DFT results

We ran MS1 on neutral Va_{Ag} (site 2 of 4) in Ag₈Al₃ (C2/m) (33-atom host supercell, Al-rich regime) (remark: doubtful: it includes the strain energy of another functional's geometry) and found that its defect formation energy is 0.7 eV.

When neutral Oᵢ in Pt₂Pd₉Ag (P4/mmm) (supercell size: 24 atoms, reference: pure elements) is calculated with SevenNet-l3i5 (machine-learned potential), the defect formation energy is 0.1 eV.

We ran GW (G0W0@r2SCAN) on Cd₂ZnS₂Se (R3) and found that its calculated widest gap near the Fermi level is 1.876 eV and its calculated gap between filled and empty levels is 1.876 eV.

When a (001) film of Ni₄Au₂Sn₇ (film thickness ~8 Å, plane indexed on the ordered lattice) is calculated with HSE06, the density of states within about 0.2 eV of the Fermi level is 0.488 states/eV per atom.

We ran LDA on the (010) surface of La2AlSi (Amm2) (9.0 Å film) and found that its work function is 3.1 eV.

We ran rVV10 on Ga_{In} in Bi2Te3-type In₂Te₃ (1 of 14 replaced) and found that its density of states within about 0.4 eV of the Fermi level is 0.400 states/eV per atom.

When the BiSb₃Te₆ (100) surface (Imm2) (6.5 Å thick layer) is calculated with r2SCAN, the work function is 4.6 eV.

When a neutral Ti vacancy in TiSi4C5 (I-4) (40-atom cell, from the pure elements) is calculated with MACE-MPA-0 (machine-learned potential), the defect formation energy is 5.0 eV.